We ran DFT-HSE06 on the vacancy–iron complex (VN–FeGa) in α-GaN (charge 0, spin 2, about Cs symmetry, nucleus: Ga with 4 N at 1.92 to 1.96 Å, 3.16 Å from the atom with the most spin, mean of 4 alike) (remark: the isotropic part lacks core polarization) and found that its isotropic hyperfine parameter a(⁶⁹Ga) is 9.31 MHz and its axial hyperfine coupling constant b of ⁶⁹Ga (with A∥ = a + 2b) is 0.83 MHz.
When phosphorus substituting for gallium (PGa) in zinc-blende GaAs (F-43m, #216) (charge +1, spin 1/2, about C3v symmetry, nucleus: Ga with 4 As at 2.44 to 2.49 Å, 2.49 Å from the atom with the most spin, mean of 3 alike) is calculated with DFT-HSE06 (remark: rough, as it's sensitive to the k-mesh; the isotropic part lacks core polarization), the isotropic hyperfine parameter a(⁶⁹Ga) is -17.9 MHz and the axial hyperfine coupling constant b of ⁶⁹Ga (with A∥ = a + 2b) is 0.41 MHz.
When C on O's site next to a vacancy of O in β-Ga2O3 (C2/m) (charge +1, spin 1/2, on the O site with 3 Ga at a mean 1.91 Å and the O site with 4 Ga at a mean 2.01 Å, about Cs symmetry, nucleus: Ga with 4 O at 1.79 to 2.04 Å, part of the defect, 4.96 Å from the atom with the most spin) is calculated with DFT-HSE06 (remark: this charge is never the stable one; the isotropic part lacks core polarization), the isotropic hyperfine parameter a(⁶⁹Ga) is 0.08 MHz and the axial hyperfine coupling constant b of ⁶⁹Ga (with A∥ = a + 2b) is 0.14 MHz.
When the hydrogen–vacancy complex (H_{i}–V_{In}) in InGaZnO4 (P2/m, #10) (Ga and Zn ordered in rows, charge -1, spin 1/2, on the In site with 6 O at a mean 2.19 Å, about Cs symmetry, nucleus: Ga with 5 O at 1.87 to 2.17 Å, 4.8 Å from the atom with the most spin, mean of 2 alike) is calculated with r²SCAN on HSE06 geometries (remark: the isotropic part lacks core polarization; in a test radical the isotropic part was over 25% off the all-electron value), the isotropic hyperfine parameter a(⁶⁹Ga) is -7.92 MHz and the axial hyperfine coupling constant b of ⁶⁹Ga (with A∥ = a + 2b) is 0.31 MHz.